Computed values

Q: What does DFT (PBEsol) give for ScZnInO4 (space group R3m) (-1.6% uniaxial strain along [11-20])?
A: The cell volume per atom is 12 Å³/atom.